Crystal; Space group; System; Method; Remark; Result
gaseous SnH3(NMe2); -; name: (dimethylamido)trihydridotin; PBE0-D3(BJ)//ωB97X-D3(BJ); "not checked against measurements; the ion is at best metastable"; "adiabatic electron affinity -0.10 eV; anion vertical detachment energy 1.23 eV"
Na5Sn2; R-3m; r2SCAN structure; LAK + Boltzmann transport with a constant mean free path; the same calculation in r2SCAN missed its lab check; "apparent carrier density from the size of the mean Hall coefficient at 295 K 0.850 ×10²² cm⁻³; Hall mobility at 295 K per nm of mean free path 2.08 cm²/(V s)"
clean (110) facet of W; -; "reaction Hf(NMe2)4 → C8H23HfN4* + H* (by C-H scission; Hf(NMe2)4 = tetrakis(dimethylamido)hafnium) at a full inhibitor layer of trimethoxy(phenyl)silane (bound by SiPh(OMe)3 → SiC9H13O3* + ½ H2; 1.3 per nm²), 1.48 nm² cell, gas at 10 Pa"; transition-state theory on optB88-vdW//r2SCAN+rVV10; "not checked against measurements; assumes that the H is carried off; other bonds change too; with estimated vibrations"; "log10 of the net rate per site in s⁻¹, ignoring competing reactions (150 °C) -2.1; log10 of the net rate per site in s⁻¹, ignoring competing reactions (250 °C) -3.0; log10 of the net rate per site in s⁻¹, ignoring competing reactions (350 °C) -3.5"
dissociative attachment process e + PtOBr → O + PtBr⁻ in the gas phase; -; -; ωB97M-V//ωB97X-D3(BJ); "not checked against measurements; includes a large, rough spin-orbit shift; a ground state's spin is unsure; spin-contaminated"; thermochemical threshold energy at 0 K 1.49 eV
D019 Mg3Sn; -; r2SCAN structure; r2SCAN+SOC + Boltzmann transport with a constant mean free path; the same calculation in r2SCAN missed its lab check; "apparent carrier density from the size of the mean Hall coefficient at 295 K 3.48 ×10²² cm⁻³; Hall mobility at 295 K per nm of mean free path 1.55 cm²/(V s)"
Nb; Im-3m; in shear on (112) along [-1-11], other stresses relaxed; DFT-r2SCAN; -; strain normal to the plane (at 1.4% shear strain) -0.8 %
amorphous SiO2 with 4.1 OH/nm²; -; "band of the antisymmetric N-C stretch of CH3 bonded to N (mixed with the rock of CH3 bonded to N; one mode per cell) at the reacting site after the step O-H* + O-Hf(C5H5)(NMe2)2* → (O)2Hf(C5H5)(NMe2)* + HNMe2 (earlier: HfCp(NMe2)3 binds at O-H and loses NMe2 as HNMe2), 1.5 nm² cell"; DFT-PBEsol; "not checked against measurements; one small patch, and a learned potential made the glass; the product may have lower forms; rough, from few k-points"; infrared intensity (per cell, summed over both in-plane directions) 36 km/mol
a 6-atom Pt cluster on hydroxylated α-Al2O3(0001), with 15.3 bridging OH per nm²; -; lowest form found, unreacted with the surface; DFT-PBEsol; the same calculation in r2SCAN+rVV10 missed its lab check; "binding energy per atom against isolated adatoms (positive if bound) 2.01 eV; energy to detach one atom as an isolated adatom 2.95 eV; energy per atom relative to the bulk metal 2.20 eV; energy to split into adsorbed clusters of 4 and 2 atoms 3.88 eV; energy to split into adsorbed clusters of 3 and 3 atoms 3.88 eV"
MoO2/MoSi2(110) (tetragonal phase, Mo/Si-terminated); -; -; rev-vdW-DF2; -; "shortest bond from adsorbate Mo to surface Si 2.36 Å; shortest bond from adsorbate Mo to surface Mo 2.83 Å; shortest bond from adsorbate O to surface Mo 2.04 Å; Mo-O bond length within the adsorbate 1.88 Å"
stack of monoclinic HfO2(010) between Mo(110) electrodes with 5.6 more O per nm²; -; interface 2; DFT-HSE06; "one small model of the interface; this method failed its lab check"; electron barrier from the Fermi level to the oxide's CBM 1.60 eV
the aqueous cleavage of the Si-O bond of Si(CH3)-O at a corner of the cage Si4O6, whose other corners bear H (a cluster model of a low-k organosilicate) by HF2⁻; -; 3 further explicit waters, etchant at 1 mol/L, associative path; PBE0-D3(BJ)/SMD//B3LYP-D4; this method missed its lab check; "Gibbs energy barrier at 25 °C (largest rise from the reactants or any minimum reached first) 53.4 kJ/mol; log10 of the Eyring rate per bond in s⁻¹ (25 °C, 1 mol/L of etchant) 3.4"
gas-phase reaction Mo((CH3)3CN)2(N(CH3)2)2 → Mo((CH3)3CN)(N(CH3)2)2 + (CH3)3CN; -; -; ωB97M-V//PBE0-D3(BJ); "not checked against measurements; a ground state's spin is unsure; a species has a lower, rearranged form"; reaction enthalpy at 298 K 453.5 kJ/mol
beta-Ga2O3; C2/m; C incorporated on the O sublattice, on the O site with 3 Ga neighbours at a mean 1.87 Å, net spin 0 μB at charge 0 and 1 μB at charge -1; HISS; "the host also self-traps holes; such values missed their lab check"; vertical emission energy if radiative (hole capture at charge -1) 2.53 eV
V_O near the SiO2/GaN(1-100) interface; -; 2.2 Å into the amorphous SiO2 from interface 2, at a site bonded to 2 Si; TASK; "one site in one model; a metastable level in HSE06; the same calculation in HSE06 missed its lab check"; "transition level above valence band of GaN (+2/+1) 0.64 eV; transition level above valence band of GaN (+1/0) 0.62 eV"
amorphous WO3 with 4.1 OH per nm² (a model of tungsten's native oxide); -; "MoO2Cl2 adsorbed on a full inhibitor layer of ethanol (bound by EtOH + OH* → C2H5O* + H2O; 3.4 per nm²), 1.46 nm² cell"; ωB97M-V//r2SCAN+rVV10; "not checked against measurements; one patch of a glass that a learned potential made"; molecular adsorption energy (negative if bound) -0.80 eV
thermal ALD of RhSi on Si-terminated MnP-type RhSi(011) (axes b < a < c) from [RhCl(CO)2]2, then SiH2Cl2; -; doses: 10 Pa for 2 s then 100 Pa for 10 s, with 5 s purges; a mean-field microkinetic model on RPBE//rev-vdW-DF2 (worse than guessing on published processes); "this model missed its lab check; growth from the precursor alone may be false; the model has no sink for the precursor's carbon, so any that stays limits growth; no sign that the precursor is stable; some by-products' volatility is assumed; saturation is unsure, as dense layers rebuild the surface; a dose's limit may be the assumed depth at some temperatures"; highest temperature of the ALD window (scanned from 50 to 400 °C) 400 °C
aqueous acid–base equilibrium [Ru(C6H5O7)(H2O)3] ⇌ H⁺ + [Ru(C6H5O7)(OH)(H2O)2]⁻; -; ligand, in any protonation state: citrate; ωB97M-V/SMD//B3LYP-D4 with 12 explicit outer waters; "this method missed its lab check; the method's mean absolute error on like measurements is 1.6 log units"; "pKa at 25 °C 5.2; standard Gibbs energy of reaction at 25 °C 29.6 kJ/mol"
isolated system of one neutral zinc atom and one neutral tantalum atom; -; lowest electronic state found, head-on collision, by centre-of-mass energy; scalar-relativistic ωB97M-V; not checked against measurements; "distance of closest approach (at 300 eV) 0.870 Å; distance of closest approach (at 1000 eV) 0.654 Å; distance of closest approach (at 3000 eV) 0.4784 Å"
uncovered (110) face of molybdenum; -; "C atom (in C4H12NSi; bonded to 3 H and Si; C-Si 1.90 Å) of reacted SiMe3(NMe2) (split into C4H12NSi (on Mo) and CH3 (on Mo)), coverage 0.89 per nm²"; PBEsol ΔSCF on r2SCAN+rVV10 geometries; "its lab check passed, but had no case like this; other products may be lower"; core-level C 1s binding energy (from the Fermi level, calibrated to one measured line) 284.23 eV
fragmentation of gaseous SiF(OH)3⁺ to Si(OH)3⁺ and a neutral F atom; -; -; ωB97M-V//ωB97X-D3(BJ); not checked against measurements; dissociation energy at 0 K 2.27 eV
PdAl; P213; (201) facet, outer planes as cut: Al/Pd/Pd/Pd at depths of 0.0/0.2/0.4/0.8 Å; optB88-vdW//rev-vdW-DF2; not checked against measurements; work function 4.66 eV
the (-101) twin boundary in monoclinic ZrO2; -; -; DFT-HSE06; from thin grains and few k-points, so it can be tenths of an eV off; "computed band gap 5.12 eV; highest occupied level relative to the bulk valence band maximum 0.08 eV; lowest empty level relative to the bulk conduction band minimum -0.03 eV"
gas-phase reaction V(tBu)4 → V(tBu)3 + tBu; -; -; ωB97M-V//PBE0-D3(BJ); -; "bond dissociation enthalpy at 298 K 140.3 kJ/mol; Gibbs energy of reaction at 298 K and 1 bar 69 kJ/mol; Gibbs energy of reaction at 500 K and 1 bar 24 kJ/mol; Gibbs energy of reaction at 700 K and 1 bar -19 kJ/mol"
gaseous GeH2Cl2; -; name: dichlorogermane; B2GP-PLYP-D3(BJ)//ωB97X-D3(BJ); -; vertical ionization energy 11.39 eV
diamond cubic Si; Fd-3m; interstitial Na, in the lowest form on its migration path; DFT-r2SCAN; this method missed its lab check; "relaxation volume (charge +1, Fermi level at the valence band top) 14.9 Å³; relaxation volume (charge +1, Fermi level at the conduction band bottom) 12.1 Å³"
gas-phase reaction MoCpH(CO)3 + NH3 → MoH(NH2)(CO)3 + CpH; -; -; r2SCAN-D4//PBE0-D3(BJ); "not checked against measurements; the saddle lies below the separated products; the barrier from the reactants' complex may be much higher"; activation enthalpy at 298 K (one step, from separated reactants) 169.2 kJ/mol
LaRu4Sb12; Im-3; r2SCAN structure; HSE06 + Boltzmann transport with a constant mean free path; not checked against measurements; "transverse orbital magnetoresistance Δρ/ρ (averaged over three axes, with field times mean free path at 100 T nm) 2.1 %; transverse orbital magnetoresistance Δρ/ρ (averaged over three axes, with field times mean free path at 1000 T nm) 74 %; longitudinal orbital magnetoresistance Δρ/ρ (averaged over three axes, with field times mean free path at 100 T nm) 1.3 %; longitudinal orbital magnetoresistance Δρ/ρ (averaged over three axes, with field times mean free path at 1000 T nm) 29 %"
AlN(0001), with NH2 on three in four of the top Al atoms and NH3 on the rest; -; reaction N-H* + hexyne → N-(hexyne·H)* (hexyne = 3-hexyne), 1.00 nm² cell, gas at 10 Pa; transition-state theory on r2SCAN+rVV10; "this method missed its lab check on sticking probabilities; a higher saddle may lie on the way; a lower path may exist; the polar slab has an unscreened field; the product can fall back, so it assumes a further step that takes 1 s"; "log10 of the net rate per site in s⁻¹, ignoring competing reactions (150 °C) -17.7; log10 of the net rate per site in s⁻¹, ignoring competing reactions (250 °C) -14.6; log10 of the net rate per site in s⁻¹, ignoring competing reactions (350 °C) -12.6; log10 of the net rate per site in s⁻¹, ignoring competing reactions (450 °C) -12.5"
amorphous Si3N4 with 4.3 NH2 and 4.3 NH per nm²; -; "reaction [C2H3O2]* + Hf(NMe2)4 → NMe2* + [C2H3O2]Hf(NMe2)3 (Hf(NMe2)4 = tetrakis(dimethylamido)hafnium) at a full inhibitor layer of acetic acid (bound by AcOH + NH2* → C2H3O2* + NH3; 4.3 per nm²), 1.16 nm² cell, gas at 10 Pa"; transition-state theory on HSE06-D3(BJ)//r2SCAN+rVV10; "not checked against measurements; an unconfirmed saddle; its edge-sharing tetrahedra may be unusually reactive; one patch of a glass that a learned potential made; the slab has a lower form; with estimated vibrations"; log10 of the rate constant of the reaction from the adsorbed state in s⁻¹ (250 °C) -9.4
the gas-phase dissociation GaH2(OiPr) → GaH(OiPr) + H; -; -; PBE0-D3(BJ)//ωB97X-D3(BJ); not checked against measurements; bond dissociation energy at 0 K 3.22 eV
MoO2(NH3)Br2* → MoO2(NH3)Br* + Br* on the Mo/N-terminated β-Mo2N(001) surface; -; -; harmonic transition-state theory on RPBE//rev-vdW-DF2; further bonds break past the saddle; "log10 of the forward rate constant in s⁻¹ (200 °C) 7.5; log10 of the forward rate constant in s⁻¹ (300 °C) 8.5; log10 of the forward rate constant in s⁻¹ (400 °C) 9.2; log10 of the backward rate constant in s⁻¹ (300 °C, per site at unit coverages) 8.7"
amorphous In-Ga-Zn-O (In:Ga:Zn = 5:1:6); -; "In atom (with a share of the trapped electrons; neighbours O at 2.18, 2.19 and 2.21 Å; nearest metal Zn at 2.62 Å; 5.62 Å from the defect) at interstitial H (charge -1; as a hydroxyl; nearest metals Zn at 2.3 Å, Zn at 2.3 Å, Zn at 2.5 Å, In at 2.6 Å and Ga at 2.7 Å)"; HSE06 ΔSCF on r2SCAN geometries; "not checked against measurements; a learned potential made the glass; it may ionize in a larger cell; metals trap two of the electrons, and in HSE06 such forms are almost never as stable as charge +1; includes a lasting rearrangement of the glass; without the cell's charged background, about 0.2 eV higher per unit of positive charge"; core-level In 3d binding-energy shift (relative to its element's mean in the defect-free film) -0.67 eV